Simulation summary

TlBiS2 (space group R-3m), -2.4% uniaxial strain along [11-20] by PBEsol => softest optical mode frequency at q = 0 (negative if unstable) 42.97 cm^-1